We ran PBEsol on a (11-20)-oriented Sn2CuAu surface (P-3m1, trigonal) (4.3 Å film) and found that its average DOS within approximately ±0.2 eV of the Fermi level is 0.602 states/eV per atom. We ran PW91 on HfCo2Si2 (I4/mmm, tetragonal) and found that its average DOS within approximately ±0.2 eV of the Fermi level is 0.504 states/eV per atom.